Task: estimate the DFT (r2SCAN) result for Al<sub>3</sub>Rh in No. 221.
Answer: DOS near E<sub>F</sub> (about ±0.2 eV) 0.283 states/eV per atom